Calculated properties

Pb(CO3)2 [Pa-3], He interstitial (He_{i}) by r2SCAN => binding energy of one added He atom -0.07 eV, volume that one added He atom takes up 0.8 Å³, change of the cell's net moment with one He atom added 0.00 μB
Ta7C8 [Fm-3m], He interstitial (He_{i}) by r2SCAN (remark: in a cell of 15 atoms) => binding energy of one added He atom -0.94 eV, volume that one added He atom takes up 1.6 Å³
yttrium cyanamide (Y2(CN2)3) [C2/m], He interstitial (He_{i}) by r2SCAN => binding energy of one added He atom -0.06 eV, volume that one added He atom takes up 1.6 Å³, change of the cell's net moment with one He atom added 0.00 μB
ScCu4As2 [P4_2/mnm], He interstitial (He_{i}) by r2SCAN (remark: in a cell of 28 atoms) => binding energy of one added He atom -2.19 eV, volume that one added He atom takes up 11.1 Å³
Pd6SiSb [Pmc2_1], He interstitial (He_{i}) by r2SCAN => binding energy of one added He atom -2.39 eV, volume that one added He atom takes up 16.6 Å³, change of the cell's net moment with one He atom added 0.00 μB
Ni2Nb9S6 [P-62m], He interstitial (He_{i}) by r²SCAN+rVV10 => binding energy of one added He atom 0.03 eV, volume that one added He atom takes up 0.5 Å³, change of the cell's net moment with one He atom added 0.00 μB
Ni2Si3P3 [R-3], He interstitial (He_{i}) by r2SCAN => binding energy of one added He atom -0.19 eV, volume that one added He atom takes up 1.1 Å³, change of the cell's net moment with one He atom added 0.00 μB
titanium(IV) oxide-B, He interstitial (He_{i}) by r2SCAN => binding energy of one added He atom -0.19 eV, volume that one added He atom takes up 0.7 Å³, change of the cell's net moment with one He atom added 0.00 μB
Ta2S [P2/c], He interstitial (He_{i}) by r2SCAN (remark: in a cell of 18 atoms) => binding energy of one added He atom -1.48 eV, volume that one added He atom takes up 7.0 Å³
ScHf8N11 [Cm], He interstitial (He_{i}) by r2SCAN => binding energy of one added He atom -1.97 eV, volume that one added He atom takes up 7.9 Å³, change of the cell's net moment with one He atom added 0.00 μB
Sc3V6C8 [R-3c], interstitial He by r2SCAN => binding energy of one added He atom -1.18 eV, volume that one added He atom takes up 4.1 Å³, change of the cell's net moment with one He atom added 0.00 μB
Sc6Nb3C8 [P-31m], He interstitial (He_{i}) by r2SCAN => binding energy of one added He atom -0.74 eV, volume that one added He atom takes up 2.6 Å³, change of the cell's net moment with one He atom added -0.86 μB
Y3IrC [Cmcm], interstitial He by r2SCAN (remark: in a cell of 20 atoms) => binding energy of one added He atom -1.08 eV, volume that one added He atom takes up 3.1 Å³
Al8CO4N4 [P1], He interstitial (He_{i}) by r2SCAN => binding energy of one added He atom -0.56 eV, volume that one added He atom takes up 2.7 Å³, change of the cell's net moment with one He atom added 0.00 μB
Ti3CO [C2/c], He interstitial (He_{i}) by r2SCAN => binding energy of one added He atom -2.74 eV, volume that one added He atom takes up 5.5 Å³, change of the cell's net moment with one He atom added 0.00 μB
Ni3P [I-4], interstitial He by r2SCAN => binding energy of one added He atom -3.90 eV, volume that one added He atom takes up 7.6 Å³, change of the cell's net moment with one He atom added 0.00 μB
Pt5Cd2AlSi7 [C2/c], He interstitial (He_{i}) by r2SCAN => binding energy of one added He atom -1.02 eV, volume that one added He atom takes up 3.3 Å³, change of the cell's net moment with one He atom added 0.00 μB
Hf2GeC MAX phase, He interstitial (He_{i}) by r2SCAN => binding energy of one added He atom -2.75 eV, volume that one added He atom takes up 8.3 Å³, change of the cell's net moment with one He atom added 0.00 μB
La6Ce3N10 [C2/m], He interstitial (He_{i}) by PBEsol => binding energy of one added He atom -0.26 eV, volume that one added He atom takes up 1.3 Å³, change of the cell's net moment with one He atom added 0.00 μB
zirconium pyroarsenate (ZrAs2O7) [P2_1], He interstitial (He_{i}) by r2SCAN (remark: in a cell of 20 atoms) => binding energy of one added He atom -0.16 eV, volume that one added He atom takes up 1.5 Å³
Zr3P [P4_2/n], He interstitial (He_{i}) by r2SCAN => binding energy of one added He atom -2.44 eV, volume that one added He atom takes up 5.2 Å³, change of the cell's net moment with one He atom added 0.00 μB
Zr3O3N2 [P-1], He interstitial (He_{i}) by r2SCAN => binding energy of one added He atom -0.40 eV, volume that one added He atom takes up 1.0 Å³, change of the cell's net moment with one He atom added 0.00 μB
Zr4Ta4N11 [C2/m], He interstitial (He_{i}) by r2SCAN (remark: in a cell of 38 atoms) => binding energy of one added He atom -0.01 eV, volume that one added He atom takes up 0.6 Å³
Sc2Al2S2F7 [I4/mmm], He interstitial (He_{i}) by r2SCAN => binding energy of one added He atom -0.14 eV, volume that one added He atom takes up 1.0 Å³, change of the cell's net moment with one He atom added 0.00 μB